Computed values

[r2SCAN] LaRu2AsN [Cmcm]: enthalpy of formation = -0.76 eV atom⁻¹
[r2SCAN+rVV10] ScIn4Cl7 [C2/m]: enthalpy of formation = -1.48 eV atom⁻¹
[r2SCAN] CePu₂O₆ [P-3m1]: enthalpy of formation = -3.63 eV atom⁻¹
[r2SCAN] TiPdPb [F-43m]: enthalpy of formation = -0.38 eV atom⁻¹
[r2SCAN+U] BiVO(PO₄) [P-1]: enthalpy of formation = -2.19 eV atom⁻¹
[r2SCAN+rVV10] BaMgGeS4 [Fdd2]: enthalpy of formation = -1.45 eV atom⁻¹
[r2SCAN+rVV10] C₁₃H₉ClO₄ [P2₁]: enthalpy of formation = -0.25 eV atom⁻¹
[r2SCAN] Ba₃Zn₄Sn₂ [C2/m]: enthalpy of formation = -0.47 eV atom⁻¹
[r2SCAN] BaGeO₂(OH)₂ [Cc]: enthalpy of formation = -1.97 eV atom⁻¹
[r2SCAN+rVV10] C10H10N4O6Zn [P21/c]: enthalpy of formation = -0.43 eV atom⁻¹
[r2SCAN] Sc₃MnPd₂ [Pmmm]: enthalpy of formation = -0.62 eV atom⁻¹
[r2SCAN] TlSr2NbO6 [P21/c]: enthalpy of formation = -2.60 eV atom⁻¹
[r2SCAN+rVV10] Ba₂ScCl₇ [P2₁/c]: enthalpy of formation = -2.81 eV atom⁻¹
[r2SCAN] WCr₂Ga [P4/mmm]: enthalpy of formation = 0.05 eV atom⁻¹
[r2SCAN] YbFe₆Ga₆ [Immm]: enthalpy of formation = -0.24 eV atom⁻¹
[r2SCAN+U+rVV10] Ag₃MoI₂Br₆ [C2/m]: enthalpy of formation = -0.46 eV atom⁻¹
[r2SCAN] ZrMn4Pt15 [P4/mmm]: enthalpy of formation = -0.64 eV atom⁻¹
[r2SCAN] Hf₆O [P-31m]: enthalpy of formation = -0.85 eV atom⁻¹
[r2SCAN+rVV10] C₂₂H₁₂Cl₂ [P2₁/c]: enthalpy of formation = 0.01 eV atom⁻¹
[r2SCAN] Dy₇Co₄InGe₁₂ [P4/m]: enthalpy of formation = -0.69 eV atom⁻¹
[r2SCAN+rVV10] Tl₂Bi₂SnS₆ [P-31m]: enthalpy of formation = -0.45 eV atom⁻¹
[r2SCAN] MnCo₃Al₂ [P-3m1]: enthalpy of formation = -0.41 eV atom⁻¹
[r2SCAN] Sr₂CuGe₂ [C2/m]: enthalpy of formation = -0.55 eV atom⁻¹
[r2SCAN] La₂SiN₃ [Cmce]: enthalpy of formation = -1.51 eV atom⁻¹